tantalum nitride (TaN) [P$\bar{6}$m2, #187] (WC prototype, [2$\bar{1}$$\bar{1}$0] compression, all other stresses zero) was studied in RPBE, where its true compressive stress at 0.8% compression equals 4.39 GPa, its true compressive stress at 2% compression equals 11.6 GPa, its true compressive stress at 4% compression equals 25.4 GPa, its true compressive stress at 6% compression equals 41.4 GPa, its true compressive stress at 8% compression equals 59.2 GPa and its true compressive stress at 10% compression equals 79.6 GPa.

the gas-phase reaction WCl5 + SiH(OSiH3)3 → W(Si(OSiH3)3)Cl4 + HCl (second reactant: a molecular model of a hydride; surface modeled: silica) was studied in r2SCAN-D4//ωB97X-D3(BJ) (remark: not checked against measurements; the new group bends back onto the metal, which a surface may not allow; strong spin-orbit coupling is left out), where its molar reaction enthalpy Δ$_r$H at T = 298 K equals 76.4 kJ/mol.

the gas-phase reaction SnF4(AsH3) → SnF4 + AsH3 was studied in a collision-limit estimate on ωB97M(2)//PBE0-D3(BJ) (remark: not checked against measurements), where its log10 of the upper-bound first-order rate constant (s⁻¹) in the high-pressure limit at 200 °C equals 12.1 and its log10 of the upper-bound first-order rate constant (s⁻¹) in the high-pressure limit at 300 °C equals 12.9.

An O atom (bonded to 3 In and 1 Zn; 3.17 Å from the defect) at an O vacancy holding one H (charge -1; as H on metal; the missing O was bonded to 3 In and 1 Ga; nearest metals Ga at 2.3 Å, In at 2.3 Å, In at 2.4 Å, In at 2.5 Å and Zn at 3.1 Å) in amorphous In-Ga-Zn-O (In:Ga:Zn = 1:2:1) was studied in DFT-r2SCAN (remark: not checked against measurements; a learned potential made the glass; it may ionize in a larger cell; metals trap two of the electrons, and in HSE06 such forms are almost never as stable as charge +1; includes a lasting rearrangement of the glass; without the cell's charged background, about 0.2 eV higher per unit of positive charge; with the core hole its sign may differ), where its initial-state ΔBE(O 1s) vs. the O mean in the defect-free film equals 0.06 eV and its defect-induced initial-state shift in the O 1s binding energy of the same atom equals -0.20 eV.

A surface N atom (bonded to H and 3 Al; level with the adsorbate-free surface's top heavy atom) beside reacted H2 (split into H (on N) and H (on Al)) on bare AlN(10-10) (coverage 1.08 per nm²) was studied in r2SCAN+rVV10 (remark: other products may be lower), where its N-H bond distance equals 1.02 Å, its d$_{min}$(N–Al) equals 1.85 Å and its longest N–Al bond equals 1.93 Å.

Within r2SCAN on r2SCAN+rVV10 geometries, the clean amorphous HfO$_2$ surface (remark: one small patch, and a learned potential made the glass) is found to have an out-of-plane electronic dielectric constant at the center of a thin slab of 4.4.

Within ωB97M-V/C-PCM//B3LYP-D4, the aqueous cleavage of the Ga-P bond of GaCl2(H2O)-PH2 (a cluster model of GaP) by HF (3 further explicit waters, etchant at 1 mol/L, a path on which the metal first binds the new group) (remark: this method missed its lab check; includes the metal's uptake of water; the metal may hold too few waters) is found to have a Gibbs free energy of association of the separated reactants into the reactant complex at 25 °C of 6.1 kJ/mol, a first transition-state free energy with respect to infinitely separated reactants (gallium–fluorine bond formation and hydrogen transfer, 25 °C) of 21.2 kJ/mol, a Gibbs energy change at 25 °C from the separated reactants to the first intermediate (bond uncleaved, metal bearing a new group other than water) of 2.8 kJ/mol, a Gibbs free energy of the second transition state (H transfer) relative to the separated reactants at 25 °C of 39.7 kJ/mol, a relative Gibbs energy ΔG of INT2 (bond uncleaved, incoming non-water group bound to the metal, 25 °C, separated reactants as zero) of -15.5 kJ/mol and a ΔG(separated reactants → product complex) at 25 °C of -23.4 kJ/mol.

Within a collision-limit estimate on ωB97M(2)//PBE0-D3(BJ), the gas-phase reaction Si(NHEt)(NMe2)3 → Si(NMe2)3 + NHEt (remark: not checked against measurements) is found to have a log10 of the upper-bound first-order rate constant (s⁻¹) in the high-pressure limit at 200 °C of -28.1, a log10 of the upper-bound first-order rate constant (s⁻¹) in the high-pressure limit at 300 °C of -19.5 and a log10 of the upper-bound first-order rate constant (s⁻¹) in the high-pressure limit at 400 °C of -13.6.